transition-state theory on HSE06-D3(BJ)//r2SCAN+rVV10 predicts that the reaction Ru(tmm)(CO)3 → Ru(tmm)(CO)2* + CO (Ru(tmm)(CO)3 = tricarbonyl(trimethylenemethane)ruthenium) at a full inhibitor layer of aniline (bound by aniline + OH* → C6H6N* + H2O; 2.3 per nm²), less one molecule per cell, on hydroxylated ZrO2(-111) in the monoclinic phase, with 4.5 bridging OH/nm² (1.33 nm² surface unit cell, gas-phase pressure of 10 Pa) (remark: not checked against measurements; an unconfirmed saddle; with estimated vibrations) has a log10 of the net rate per site in s⁻¹, ignoring competing reactions (150 °C) of -9.8, a log10 of the net rate per site in s⁻¹, ignoring competing reactions (250 °C) of -7.7 and a log10 of the net rate per site in s⁻¹, ignoring competing reactions (350 °C) of -6.4.
DFT (r2SCAN) gives an O atom (bonded to 3 Ga; 3.56 Å from the defect) (the higher in shift of 2 such) at an O vacancy holding two H (charge 0; as two H on metals; the missing O was bonded to 3 Ga; nearest metals Ga at 1.8 Å, Ga at 1.8 Å, Ga at 2.5 Å, Ga at 3.1 Å and Ga at 3.5 Å) in amorphous Ga2O3 (remark: not checked against measurements; a learned potential made the glass; with the core hole its sign may differ) an initial-state O 1s binding-energy shift (relative to its element's mean in the defect-free film) of 0.32 eV and an initial-state O 1s binding-energy shift (relative to the same atom without the defect) of 0.03 eV.
DFT (r2SCAN) gives the bcc Mo Σ11 (332)[1-10] symmetric tilt grain boundary containing Ru (substitutional at a Mo site 3.8 Å from the GB plane, one solute per 0.93 nm²) (remark: this method missed its lab check) a segregation energy from a substitutional site in bulk Mo (negative if bound) of -0.22 eV.
HSE06 on r2SCAN geometries gives the O atom (of those within 4 Å) whose 1s level changes most at an O vacancy (charge 0) in a-InGaZnO4 at a low density of 4.75 g/cm³ (remark: such values missed their lab check; a learned potential made the glass; some sites aren't minima in HSE06; some sites include a lasting rearrangement of the glass) a size of the quadrupole coupling C_Q of ¹⁷O (mean over 30 sites) of 4.72 MHz, a size of the quadrupole coupling C_Q of ¹⁷O (lowest of 30 sites) of 2.76 MHz, a size of the quadrupole coupling C_Q of ¹⁷O (highest of 30 sites) of 6.43 MHz, a scatter (1σ) of the size of the quadrupole coupling C_Q of ¹⁷O (over 30 sites) of 1.00 MHz, a size of the quadrupole coupling C_Q of ¹⁷O (mean over the 5 sites where it's bonded to 2 In and 1 Ga) of 5.16 MHz and a size of the quadrupole coupling C_Q of ¹⁷O (mean over the 5 sites where it's bonded to 2 In and 1 Zn) of 4.91 MHz.
CCSD(T)//ωB97X-D3(BJ) gives the gas-phase dissociative ionization e⁻ + ZnHF → ZnH + F⁺ + 2 e⁻ (remark: not checked against measurements) a thermochemical threshold energy at 0 K of 22.92 eV.
RPBE ΔSCF on r2SCAN+rVV10 geometries predicts that a surface Ti atom (bonded to 8 Si, and to Cl of the adsorbate; level with the adsorbate-free surface's top heavy atom) beside intact adsorbed HCl on bare C54-TiSi2(001) (coverage 0.64 per nm²) (remark: its lab check passed, but had no case like this; the thin slab distorts; the surface is metastable, as it has a lower form; at best metastable, as a reacted form is lower) has a core-level Ti 2p3/2 binding-energy shift (relative to the substrate's own line) of 0.49 eV.
HSE06 ΔSCF on r2SCAN geometries gives an O atom (neighbours Zn at 1.99 Å (which has 4 O), Zn at 2.00 Å (4 O), Zn at 2.02 Å (3 O), Zn at 2.03 Å (3 O); 1.81 Å from the defect) at an O vacancy holding two H (charge 0; as two H on metals; the missing O was bonded to 4 Zn; nearest metals Zn at 1.9 Å, Zn at 2.0 Å, Zn at 2.1 Å, Zn at 2.1 Å and Zn at 3.7 Å) in a-InGaZnO (In:Ga:Zn = 1:1:4) (remark: not checked against measurements; a learned potential made the glass; includes a lasting rearrangement of the glass) a core-level O 1s binding-energy shift (relative to its element's mean in the defect-free film) of 0.00 eV.
HSE06-D3//r2SCAN+rVV10 gives C2H4 adsorbed on β-Si3N4(0001) with 6.0 NH2 and 6.0 NH per nm² (coverage 0.67 per nm², intact) (remark: not checked against measurements) an adsorption energy (negative if bound) of -0.25 eV.